Simulation summary

KTaO3 (Pm-3m), cubic perovskite structure, stretched along [110] with the remaining stresses relaxed to zero by r²SCAN (remark: run without spin, though a magnetic state lies lower at the highest stress; past the first instability in r2SCAN) -> length of the most stretched K–O bond at 15% tensile strain 3.245 angstrom, length of the most stretched K–O bond at 17.5% tensile strain 3.315 angstrom, length of the most stretched K–O bond at 20% tensile strain 3.386 angstrom, length of the most stretched K–O bond at 22.5% tensile strain 3.457 angstrom, length of the most stretched K–O bond at 25% tensile strain 3.527 angstrom, length of the most stretched K–O bond at 27.5% tensile strain 3.598 angstrom